Simulation summary

w-aluminium nitride, Mo incorporated on the Al sublattice ($\mathrm{Mo_{Al}}$), charge -1, spin 2, about C1 symmetry, nucleus: Al with 4 N at 1.82 to 1.90 Å, 3.19 Å from the atom with the most spin; PBEsol on HSE06 geometries; ²⁷Al quadrupolar coupling constant -4.50 MHz; Voronoi atomic spin population ρ 0.043 electrons
alpha-aluminium oxide, F-N pair ($\mathrm{F_{O}}$–$\mathrm{N_{O}}$), charge +1, spin 1/2, about C1 symmetry, nucleus: Al with 5 O at 1.87 to 1.99 Å and 1 N at 1.93 Å, 1.93 Å from the atom with the most spin; r2SCAN on HSE06 geometries; ²⁷Al quadrupolar coupling constant -3.53 MHz; Voronoi atomic spin population ρ 0.003 electrons
B4 zinc monoxide, Al-Cu pair ($\mathrm{Al_{Zn}}$–$\mathrm{Cu_{Zn}}$), charge +1, spin 1/2, about Cs symmetry, nucleus: Al with 4 O at 1.77 to 1.79 Å, part of the defect, 3.28 Å from the atom with the most spin; PBEsol on HSE06 geometries; ²⁷Al quadrupolar coupling constant -0.70 MHz; Voronoi atomic spin population ρ 0.000 electrons
cubic Y2O3 in Ia-3, Al on Y's site next to interstitial O, charge +1, spin 1/2, on the Y site with 6 O at a mean 2.28 Å, about C1 symmetry, nucleus: Al with 5 O at 1.82 to 2.09 Å, part of the defect, 3.03 Å from the atom with the most spin; r2SCAN on HSE06 geometries (remark: this charge is never the stable one); ²⁷Al quadrupolar coupling constant -6.57 MHz; Voronoi atomic spin population ρ -0.004 electrons